Calculated properties

* RhMnLaSi₂ (#119): r²SCAN D_calc 6.59 g cm⁻³, energy above the convex hull of competing phases -1 meV/atom, atomization energy per atom 5.27 eV per atom, N(E_F) 0.41 per eV per atom
* Ti₂ZrO (#65): r²SCAN D_calc 5.69 g cm⁻³, energy above the convex hull of competing phases -29 meV/atom, atomization energy per atom 6.03 eV per atom, N(E_F) 0.57 per eV per atom
* AlTa₄C₃ MAX phase: PBEsol D_calc 12.95 g cm⁻³, energy above the convex hull of competing phases 0 meV/atom, N(E_F) 0.34 per eV per atom [experimental value: density = 13.2 g/cm³ (β, 413 MAX phase)]
* Sn₂K₂S₅ (#15): r2SCAN+rVV10 D_calc 3.37 g cm⁻³, energy above the convex hull of competing phases -25 meV/atom, atomization energy per atom 3.60 eV per atom [experimental value: density = 3.33 g/cm³ (monoclinic, X-ray)]
* skutterudite NiAs₃: r2SCAN+rVV10 D_calc 6.57 g cm⁻³, energy above the convex hull of competing phases 20 meV/atom, atomization energy per atom 3.73 eV per atom, N(E_F) 0.59 per eV per atom [experimental value: density = 6.43 g/cm³ (skutterudite)]
* Tc₂Th₂C₃ (#12): r²SCAN D_calc 10.71 g cm⁻³, energy above the convex hull of competing phases 53 meV/atom, atomization energy per atom 7.11 eV per atom, N(E_F) 0.58 per eV per atom
* Ir₃Ba₂O₈ (#12): r²SCAN D_calc 8.27 g cm⁻³, energy above the convex hull of competing phases 42 meV/atom, atomization energy per atom 5.29 eV per atom
* CaSrGe (#62): r²SCAN D_calc 3.63 g cm⁻³, energy above the convex hull of competing phases -32 meV/atom, atomization energy per atom 3.31 eV per atom
* low-temperature Al₁₁Mn₄: r²SCAN D_calc 4.02 g cm⁻³, energy above the convex hull of competing phases 9 meV/atom, atomization energy per atom 3.72 eV per atom, N(E_F) 0.30 per eV per atom
* Ga₆Ca (#123): r²SCAN D_calc 5.47 g cm⁻³, energy above the convex hull of competing phases 14 meV/atom, atomization energy per atom 3.02 eV per atom, N(E_F) 0.24 per eV per atom
* tetrataenite (NiFe): r²SCAN D_calc 8.52 g cm⁻³, energy above the convex hull of competing phases -8 meV/atom, atomization energy per atom 4.76 eV per atom, N(E_F) 0.61 per eV per atom [experimental value: NiFe (tetrataenite, P4/mmm): density = 8.28 g/cm³]
* Ca2HfO4 (Pbam): r²SCAN D_calc 5.84 g cm⁻³, energy above the convex hull of competing phases 3 meV/atom, atomization energy per atom 6.65 eV per atom
* Zn₂La₄O (#139): r²SCAN D_calc 6.18 g cm⁻³, energy above the convex hull of competing phases 40 meV/atom, atomization energy per atom 4.11 eV per atom, N(E_F) 0.41 per eV per atom
* BiNi₂Sc₅ (#140): r²SCAN D_calc 5.53 g cm⁻³, energy above the convex hull of competing phases 18 meV/atom, atomization energy per atom 4.44 eV per atom, N(E_F) 0.88 per eV per atom
* Mg₃Se₂S (#164): r2SCAN+rVV10 D_calc 3.76 g cm⁻³, energy above the convex hull of competing phases 11 meV/atom, atomization energy per atom 3.86 eV per atom
* SiSeS (#14): r2SCAN+rVV10 D_calc 3.08 g cm⁻³, energy above the convex hull of competing phases 6 meV/atom, atomization energy per atom 4.14 eV per atom [experimental value: SiSeS (phase not stated): density = 2.67 g/cm³ (orthorhombic, shock-synthesised, X-ray density)]
* FeRh₂Ge (#139): r²SCAN D_calc 10.30 g cm⁻³, energy above the convex hull of competing phases 9 meV/atom, atomization energy per atom 5.26 eV per atom, N(E_F) 0.26 per eV per atom
* NiVAs (#62): r2SCAN+rVV10 D_calc 7.81 g cm⁻³, energy above the convex hull of competing phases -31 meV/atom, atomization energy per atom 4.82 eV per atom, N(E_F) 0.42 per eV per atom
* RbHSeO3 (P-1): r²SCAN D_calc 3.75 g cm⁻³, energy above the convex hull of competing phases -19 meV/atom, atomization energy per atom 3.64 eV per atom
* ZnMg₂O₃ (#164): r²SCAN D_calc 4.75 g cm⁻³, energy above the convex hull of competing phases 34 meV/atom, atomization energy per atom 4.73 eV per atom
* NiHf₂P (#11): r²SCAN D_calc 11.53 g cm⁻³, energy above the convex hull of competing phases -54 meV/atom, atomization energy per atom 6.23 eV per atom, N(E_F) 0.51 per eV per atom
* Ti₃Sc₂Si₄ (#14): r²SCAN D_calc 3.88 g cm⁻³, energy above the convex hull of competing phases -33 meV/atom, atomization energy per atom 5.40 eV per atom, N(E_F) 0.70 per eV per atom
* Mn₂BaO₃ (#71): r²SCAN D_calc 5.85 g cm⁻³, energy above the convex hull of competing phases 15 meV/atom, atomization energy per atom 5.07 eV per atom
* Ce₃As₂N₂ (#12): r²SCAN D_calc 6.80 g cm⁻³, energy above the convex hull of competing phases 19 meV/atom, atomization energy per atom 5.47 eV per atom
* NbHf₅C₆ (#12): r²SCAN D_calc 11.95 g cm⁻³, energy above the convex hull of competing phases -4 meV/atom, atomization energy per atom 8.02 eV per atom, N(E_F) 0.16 per eV per atom
* InCu₂BS₄ (#121): r²SCAN D_calc 4.58 g cm⁻³, energy above the convex hull of competing phases 20 meV/atom, atomization energy per atom 4.05 eV per atom
* CrO2 (Pnma): r²SCAN D_calc 4.50 g cm⁻³, energy above the convex hull of competing phases 71 meV/atom, atomization energy per atom 5.16 eV per atom [experimental value: CrO2 (P42/mnm): cohesive energy = 5.16 eV per atom; CrO2 (rutile, P42/mnm): density = 4.83 g/cm³]
* MoNd₂Te₄O₁₄ (#2): r2SCAN+rVV10 D_calc 5.65 g cm⁻³, energy above the convex hull of competing phases 13 meV/atom
* Ni₅Co₂ (#12): r²SCAN D_calc 9.23 g cm⁻³, energy above the convex hull of competing phases 15 meV/atom, atomization energy per atom 4.67 eV per atom, N(E_F) 0.88 per eV per atom
* Mn4Co11Ge5 (R-3m): r²SCAN D_calc 8.87 g cm⁻³, energy above the convex hull of competing phases 3 meV/atom, atomization energy per atom 4.44 eV per atom, N(E_F) 0.37 per eV per atom
* Co₂MgSc₃ (#166): r²SCAN D_calc 4.24 g cm⁻³, energy above the convex hull of competing phases 231 meV/atom, atomization energy per atom 3.90 eV per atom, N(E_F) 0.52 per eV per atom
* ThHo₂ (#71): r²SCAN D_calc 9.94 g cm⁻³, N(E_F) 1.454 per eV per atom